First-principles data

monoclinic Cu2 Hg1 S1 Se3 Si1 (Cm, no. 8) by HSE06 => V/N 21.9 Å³/atom
orthorhombic In2 Pt1 Sr1 (Cmcm, no. 63) by r2SCAN => magnetic moment 0.00 μB per atom